Calculated properties

Q: What does revPBE give for PbGe2SnTe5 (#156) (remark: doubtful)?
A: The density of states within about 0.2 eV of the Fermi level is 0.471 states/eV per atom.

Task: estimate the DFT-r2SCAN result for Ti2MoRu intermetallic (#10).
Answer: density of states within about 0.2 eV of the Fermi level 1.045 states/eV per atom and mean Fermi velocity 3.705 10⁵ m/s

Task: estimate the DFT-PBE result for the manganese gallium aluminum boride Mn4GaAlB4 (#12) (+1.5% biaxial strain in the (010) plane, other dimensions held).
Answer: density of states within about 0.2 eV of the Fermi level 0.559 states/eV per atom, spin polarisation near the Fermi level 29.66 %, largest spin moment on one atom 0.499 μB and mean in-plane stress, positive in tension 7.641 GPa

Q: What does DFT-PBEsol give for CoFe intermetallic (#74)?
A: The density of states within about 0.2 eV of the Fermi level is 0.692 states/eV per atom, the mean Fermi velocity is 3.750 10⁵ m/s, the spin polarisation near the Fermi level is -56.99 % and the largest spin moment on one atom is 2.628 μB.
As measured, CoFe (Pm-3m) has an ordered moment of 2.9 μB (for Fe).

Q: What does TPSS give for Au3Ag2In2Sn2 intermetallic (#44) (-0.75% biaxial strain in the (100) plane)?
A: The density of states within about 0.2 eV of the Fermi level is 0.354 states/eV per atom.

Task: estimate the LDA+SOC result for TaSiGe2 (#160).
Answer: density of states within about 0.2 eV of the Fermi level 0.672 states/eV per atom and mean Fermi velocity 2.713 10⁵ m/s

Q: What does DFT (LDA) give for the tantalum niobium carbide Ta3Nb2C5 (#12) (-1% uniaxial strain along [010])?
A: The density of states within about 0.2 eV of the Fermi level is 0.323 states/eV per atom, the energy relative to the unstrained cell is 1.908 meV/atom and the uniaxial stress, positive in tension is -5.504 GPa.

Task: estimate the DFT-PBE result for FeSn2 (P4/mmm).
Answer: density of states within about 0.2 eV of the Fermi level 0.659 states/eV per atom, mean Fermi velocity 2.914 10⁵ m/s, spin polarisation near the Fermi level -44.26 % and largest spin moment on one atom 1.787 μB
As measured, FeSn2 (tetragonal, I4/mcm) has an ordered moment of 1.6 μB (for Fe, neutron diffraction).

Task: estimate the DFT-PBEsol result for PbSiGe2 (#115) (+4.5% shear strain between [100] and [001]).
Answer: density of states within about 0.2 eV of the Fermi level 0.100 states/eV per atom, energy relative to the unstrained cell 5.943 meV/atom and shear stress 1.670 GPa

Task: estimate the rev-vdW-DF2 result for the hafnium platinum selenide HfPtSe4 (#12) (-2.4% biaxial strain in the (100) plane, other dimensions held).
Answer: density of states within about 0.2 eV of the Fermi level 0.184 states/eV per atom, energy relative to the unstrained cell 10.92 meV/atom and mean in-plane stress, positive in tension -3.078 GPa

Task: estimate the DFT (LDA) result for tantalum (#229).
Answer: density of states within about 0.2 eV of the Fermi level 1.290 states/eV per atom, mean Fermi velocity 6.294 10⁵ m/s, shear modulus (Hill average) 70.79 GPa, Young's modulus (Hill average) 191.8 GPa, elastic constant C11 305.2 GPa and elastic constant C12 176.8 GPa
Experimentally, it has a shear modulus of 69 GPa (annealed), a Young's modulus of 180 GPa (bcc), a C11 of 263.9 GPa (bcc, single crystal) and a C12 of 157.4 GPa (single crystal, 300 K, adiabatic).

Q: What does WC give for ZrTi5 intermetallic (#187) (at 5 GPa)?
A: The density of states within about 0.2 eV of the Fermi level is 0.972 states/eV per atom.